Calculated properties

crystal & symmetry & system & functional & remark & calculated band-gap energy [eV] & lab value \\
\hline
tetragonal CsPbBr$_{3}$ & - & - & HSE06 & - & 2.60 & - \\
rhombohedral Mg$_{2}$Sc$_{3}$MnS$_{8}$ & R$\bar{3}$m & - & HSE12 & - & 0.00 & - \\
Ti2FeIr2PdZnGa & I2_12_12_1 & [100] axis strained uniaxially by -2.4% & HSE06 & - & 0.00 & - \\
rhombohedral GdCuF$_{6}$ & R$\bar{3}$m & constrained to the LaCuF$_{6}$ lattice & PBEsol+SOC & - & 0.32 & - \\
thortveitite (Sc$_{2}$Si$_{2}$O$_{7}$) & C2/m & P = 10 GPa & PBEsol & - & 4.63 & - \\
orthorhombic Nb$_{5}$B$_{6}$ & Cmmm & (001) biaxial strain, ε = +1% & OFR2 & - & 0.00 & - \\
orthorhombic SrS$_{3}$ & Aea2 & (001) biaxial strain, ε = -1.2% & HSE06 & - & 2.22 & - \\
monoclinic BaSrSb$_{2}$O$_{6}$ & Cm & constrained to the BaSrBi$_{2}$O$_{6}$ lattice & HSE06 & - & 1.77 & - \\
Li2HgSiSe4 & C2 & - & HSE06 & - & 2.93 & - \\
monoclinic PdNb$_{2}$Se$_{6}$ & C2/m & (100) biaxial strain, ε = -0.5% & rVV10 & - & 0.00 & - \\
monoclinic TiAl$_{5}$TaFe$_{2}$ & Cm & - & optPBE-vdW & - & 0.00 & - \\
rhombohedral Ba$_{2}$AuP & R3m & - & r2SCAN+D4 & - & 0.96 & - \\
C4H12I4N2 & P-1 & at 1.5 GPa & BLYP & - & 1.84 & - \\
cubic MoBr$_{3}$ & Pm$\bar{3}$m & - & HSE06 & not the ground state; doubtful: the result may owe much to the strain of another method's geometry & 1.00 & - \\
trigonal NbTaInC & P$\bar{3}$m1 & - & PBEsol & - & 0.00 & - \\
tetragonal TaNbSe$_{8}$ & P422 & - & PBEsol & - & 0.00 & - \\
orthorhombic Pd$_{7}$AgCuSn$_{3}$ & Imm2 & constrained to the Ni$_{7}$AgCuSn$_{3}$ lattice & HSE06 & - & 0.00 & - \\
LaInS2 & R-3m & +3% biaxial strain in the (0001) plane & r2SCAN & - & 1.81 & - \\
Ta2Ru4NiPt & P4/mmm & - & LAK & - & 0.00 & - \\
NbO2 & I41/amd & - & HSE06 & - & 0.00 & NbO2 (I41/a): band gap = 0.88 eV \\
monoclinic In$_{5}$GaN$_{2}$As$_{4}$ & Cm & -3% biaxial strain in (010), no Poisson relaxation & HSE06 & - & 0.00 & - \\
tetragonal Zr$_{2}$TiZn$_{3}$ & P4/mmm & - & PBEsol & - & 0.00 & - \\
Fe3Ir3Co8 & Cmmm & +1.5% uniaxial strain along [010] & PBEsol & - & 0.00 & - \\
monoclinic V$_{5}$Al & C2/m & - & HSE06 & - & 0.00 & - \\
monoclinic Ga$_{2}$Al$_{4}$N$_{3}$As$_{3}$ & Cm & +2% axial strain along [010] at fixed cross-section & mBEEF & - & 0.00 & - \\
A15 V$_{3}$Ir & - & (110) biaxial strain, ε = +1.2% & PBEsol & - & 0.00 & unstrained V3Ir (A15, Pm-3n): band gap = 0 eV (a metal, no gap) \\
C10H12N2 & P21/c & at 1 GPa & CAM-B3LYP & - & 7.91 & - \\
monoclinic Sn$_{3}$Pb$_{5}$O$_{8}$ & Cm & - & LDA & - & 1.65 & - \\
As9Se4S2 & P-1 & - & BEEF-vdW & - & 0.00 & - \\
triclinic Sc$_{2}$InGa$_{2}$N$_{5}$ & P$\bar{1}$ & P$\bar{1}$-ordered, unlike-pair fraction 44% & PBEsol & - & 1.96 & - \\
tetragonal Y$_{2}$NbVO$_{8}$ & I$\bar{4}$m2 & +1% biaxial strain in (110), no Poisson relaxation & r2SCAN & - & 3.71 & - \\
tetragonal Cr$_{2}$NiCu & P4/mmm & constrained to the Cr$_{2}$PtCu lattice & HSE12 & - & 0.00 & - \\